Calculated properties

r2SCAN+rVV10 predicts that the reaction AlEt3 → C6H14Al* + H* (by C-H scission; AlEt3 = triethylaluminium) at a full inhibitor layer of aniline (bound by aniline → C6H6N* + ½ H2; 5.4 per nm²), less one molecule per cell, on bare Cu(111) slab (simulation cell cross-section 1.48 nm²) has a Bader charge of the reacting Cu atom at the transition state of 0.12 e, a Bader charge of the reacting C atom at the transition state of -0.10 e and a Bader charge of the reacting H atom at the transition state of -0.28 e.